Calculated properties

With LDA+U, we obtain for V2WMoO8 (space group P-6m2) a net spin moment of 0.18 Bohr magnetons per atom.